Formula  Symmetry  System  Functional  Distance between the Ga-N neighbours that the load stretches most (at 17.5% shear strain) [Å]  Distance between the Ga-N neighbours that the load stretches most (at 21% shear strain) [Å]  Distance between the Ga-N neighbours that the load stretches most (at 24.5% shear strain) [Å]  Distance between the Ga-N neighbours that the load stretches most (at 28% shear strain) [Å]  Distance between the Ga-N neighbours that the load stretches most (at 31.5% shear strain) [Å]  Distance between the Ga-N neighbours that the load stretches most (at 35% shear strain) [Å]
GaN  P6<sub>3</sub>mc  hexagonal wurtzite, shear plane (0001), shear direction [2-1-10], cell otherwise free to deform  r2SCAN  1.991  2.000  2.013  2.023  2.035  2.045